{"formula": "Si0.5Ge0.5(100)-(2×1), with one Cl on each dimer atom", "case": "surface Ge atom (bonded to 2 Si and Ge, and to C of the adsorbate; 1.9 Å below the adsorbate-free surface's top heavy atom) beside reacted ZnEt2 (split into C2H5ClZn (with Cl from the slab, on Cl) and C2H5 (on Ge)), coverage 0.82 per nm²", "xc": "r2SCAN+rVV10", "remark": "one random arrangement of the alloy; other products may be lower", "shortest bond length Ge-Si [Å]": 2.43, "longest bond length Ge-Si [Å]": 2.45, "bond length Ge-Ge [Å]": 2.46, "bond length Ge-C (to the adsorbate) [Å]": 1.98}